1. rhombohedral In5PAs2Sb2 in R3m: r2SCAN meta-GGA density 5.427 g/cm³, mean distance to the nearest neighbour 2.671 Å, lattice constant a 4.418 Å, lattice constant c 54.21 Å, mean distance from the In site to its 4 nearest neighbours 2.710 Å
2. hexagonal LiCuSi in P-62m: GGA-PBE density 3.880 g/cm³, mean distance to the nearest neighbour 2.471 Å, lattice constant a 6.082 Å, lattice constant c 3.950 Å, mean distance from the Li site to its 15 nearest neighbours 2.900 Å
3. TiMoSi4 in P21/m: r2SCAN meta-GGA density 4.976 g/cm³, mean distance to the nearest neighbour 2.472 Å, lattice constant a 7.007 Å, lattice constant b 3.523 Å, lattice constant c 7.133 Å, β of the conventional cell 103.8 °
4. tetragonal Fe4Co3Ni in P4/mmm, P4/mmm ordered phase, 33% dissimilar pairs: GGA-PBE density 8.284 g/cm³, mean distance to the nearest neighbour 2.458 Å